* PbGeSTe (Pmmn), on the lattice of PbSnSTe: DFT-PBE ⟨d$_{NN}$⟩ 2.892 Å, average nearest-neighbor distance at the 6-coordinate Ge site 3.039 Å
* ScGaN2 (R-3m): DFT-r2SCAN static dielectric constant κ 44.2
* monoclinic Sc$_{7}$InN$_{8}$ (P2/m), -2.4% [001] uniaxial strain: DFT-PBE elastic strain energy 7.932 meV atom⁻¹, σ$_{uniaxial}$ (tensile > 0) -8.807 GPa
* rhombohedral Sb$_{6}$AlP$_{4}$As$_{3}$ (R3m): DFT-PBEsol ΔH$_{f}$ 0.12 eV per atom